DFT results

PtRh₃LaB (space group P6/mmm), (0001)-oriented surface, sites: 1 / RPA, on RPBE's structures / adsorption energy ΔE_ads of O at the random-phase approximation (RPA) level -0.06 eV / CO adsorption energy E_ads calculated within the random-phase approximation (RPA) -1.72 eV / E_ads(O) − E_ads(CO) (RPA) 1.66 eV
Pd2SnSb (space group P-6m2), (10-10) surface, sites: 1 / RPA, on RPBE's structures / adsorption energy ΔE_ads of O at the random-phase approximation (RPA) level 1.02 eV / OH adsorption energy E_ads calculated within the random-phase approximation (RPA) -0.15 eV / E_ads(O) − E_ads(OH) (RPA) 1.17 eV
Nb₃CP (space group Cmcm), (1 1 0)-oriented surface, sites: 1 / RPA, on RPBE's structures / adsorption energy ΔE_ads of O at the random-phase approximation (RPA) level -2.69 eV
SrPd (space group Cmcm), (010) surface, sites: 1 / RPA, on RPBE's structures / adsorption energy ΔE_ads of O at the random-phase approximation (RPA) level -0.54 eV
L10 PtCo (space group P4/mmm), (1 0 1)-oriented surface, sites: 1 / RPA, on RPBE's structures / adsorption energy ΔE_ads of O at the random-phase approximation (RPA) level 0.56 eV
TiSc₂N₃ (space group C2/m), (1 1 1)-oriented surface, sites: 1 / RPA, on RPBE's structures / adsorption energy ΔE_ads of O at the random-phase approximation (RPA) level -1.85 eV
ZrSc₅N₄ (space group C2/m), (1 0 0)-oriented surface, sites: 1 / RPA, on RPBE's structures / adsorption energy ΔE_ads of O at the random-phase approximation (RPA) level -4.19 eV
BaSiN₂ (space group Cmce), (0 1 0)-oriented surface, sites: 1 / the study of adsorption in the RPA (on RPBE's orbitals and r²SCAN's structures) / adsorption energy ΔE_ads of O at the random-phase approximation (RPA) level 1.00 eV / adsorption energy ΔE_ads of S at the random-phase approximation (RPA) level -0.79 eV / RPA adsorption energy of O relative to that of S 1.79 eV
gallium phosphide, (1 1 0)-oriented surface, sites: 1 / RPA, on RPBE's structures / adsorption energy ΔE_ads of O at the random-phase approximation (RPA) level 0.99 eV / adsorption energy ΔE_ads of S at the random-phase approximation (RPA) level -0.10 eV / RPA adsorption energy of O relative to that of S 1.09 eV
hexagonal tantalum diboride, (101̄1)-oriented surface, sites: 1 / RPA, on RPBE's structures / adsorption energy ΔE_ads of O at the random-phase approximation (RPA) level -1.52 eV
Ag₅Pt₄ (space group I4/mmm), (1 1 0)-oriented surface, sites: 1 / RPA, on RPBE's structures / adsorption energy ΔE_ads of O at the random-phase approximation (RPA) level 1.44 eV
AuBiAs (space group P213), (100) surface, sites: 1 / the study of adsorption in the RPA (on RPBE's orbitals and r²SCAN's structures) / adsorption energy ΔE_ads of O at the random-phase approximation (RPA) level 1.15 eV / OOH adsorption energy E_ads calculated within the random-phase approximation (RPA) 3.68 eV / E_ads(O) − E_ads(OOH) (RPA) -2.53 eV